First-principles data

formula & space group & case & functional & remark & result \\
\hline
Ni2Pt4Zr3Hf3 & Pm & 1 + 1 superlattice & r2SCAN-L & - & mean density of states in a window of roughly ±0.4 eV centred on E_F 0.719 states/eV per atom \\
NbIr3 & P63/mmc & - & HSE06 hybrid DFT & - & mean density of states in a window of roughly ±0.4 eV centred on E_F 0.274 states/eV per atom \\
ZnMgO2 & P3m1 & 1 + 1 superlattice & HSE06 hybrid DFT & - & incompressibility 135 GPa \\
AlTiW2Ta4 & P4/mmm & 2 + 2 superlattice & HSE06 hybrid DFT & - & volume 17.0 Å³ per atom \\
InAgAu4 & Cmmm & - & WC & doubtful: it includes the strain energy of another functional's geometry & ΔE_f -0.09 eV/atom \\
Ni2Co3Fe3 & P2/m & 1 + 1 superlattice & DFT (PBEsol) & - & mean nearest-neighbour (NN) distance of cobalt for a coordination number of 12 2.472 Å; mean nearest-neighbour (NN) distance of iron for a coordination number of 12 2.476 Å \\
Nb2LuYO8 & C2 & 1 + 1 superlattice & HSE06 hybrid DFT & - & density ρ 6.623 g/cm^3; ⟨d_NN⟩ 1.940 Å; lattice constant a 7.012 Å; cell length b 10.92 Å; c-axis length 5.055 Å; conventional unit cell angle β 131.6 ° \\
GaPd2SrSi & P4/nmm & - & HSE06 hybrid DFT & - & mean density of states in a window of roughly ±0.4 eV centred on E_F 0.454 states/eV per atom \\
Si4N4SO & Cm & - & HSE06 hybrid DFT & - & volume 12.4 Å³ per atom \\
HfCrCN & I-4m2 & 1 + 1 superlattice & DFT-LDA & - & mean density of states in a window of roughly ±0.4 eV centred on E_F 0.550 states/eV per atom; degree of spin polarisation around E_F 35.87 %; maximum site-projected spin moment 2.014 μ_B; magnetocrystalline anisotropy K per atom (K > 0 for an easy axis) -0.028 meV atom⁻¹; volumetric magnetocrystalline anisotropy K_mc (positive for easy axis, negative for easy plane) -0.452 MJ/m³; orbital part of the moment on the most strongly magnetic element -0.013 μ_B \\
Ag2SnAsSe4 & P1 & - & r2SCAN+rVV10 & - & mean density of states in a window of roughly ±0.4 eV centred on E_F 0.375 states/eV per atom \\
Sn2MnMo3C2 & P3m1 & - & r2SCAN meta-GGA & - & mean density of states in a window of roughly ±0.4 eV centred on E_F 0.623 states/eV per atom; degree of spin polarisation around E_F -15.78 %; maximum site-projected spin moment 1.980 μ_B \\
Au10CrTi & Pmmm & 1 + 1 superlattice & PET-OMat-S (machine-learned potential) & - & Hill-averaged shear modulus G_H 24.84 GPa; VRH-averaged elastic modulus E 69.94 GPa; isotropic Poisson ratio (VRH) 0.408; longitudinal sound velocity v_l (polycrystalline) 3.130 km s⁻¹; shear sound speed (polycrystalline) 1.234 km s⁻¹; Debye temperature from elastic constants 160.2 K \\
Ag2RhRuW4 & Pmma & 2 + 2 superlattice & r2SCAN meta-GGA & - & mean density of states in a window of roughly ±0.4 eV centred on E_F 0.696 states/eV per atom \\
Bi2Se2ICl & P3m1 & 2 + 2 superlattice & HSE06+D3(BJ) & - & theoretical band-gap energy 1.38 eV \\
PbBa8GeP2 & P4/mmm & 1 + 1 superlattice & WC & doubtful: it includes the strain energy of another functional's geometry & ΔE_f -0.66 eV/atom \\